Computed values

amorphous InGaZnO4 generated with a cooling rate of 270 K/ps, H atom (neighbours Ga at 1.68 Å (which has 4 O), Zn at 1.97 Å (3 O); nearest O at 2.50 and 2.67 Å) at an O vacancy holding one H (charge -1; as H on metal; the missing O was bonded to 1 In, 1 Ga and 2 Zn; nearest metals Ga at 1.9 Å, In at 2.2 Å, Zn at 2.2 Å, Zn at 2.7 Å and Zn at 3.6 Å) by HSE06 on r2SCAN geometries (remark: such values missed their lab check, which had only other elements; a learned potential made the glass; it may ionize in a larger cell; metals trap two of the electrons, and in HSE06 such forms are almost never as stable as charge +1) => C_Q (e²qQ/h) of ²H 0.052 MHz, asymmetry parameter η of the electric field gradient tensor 0.15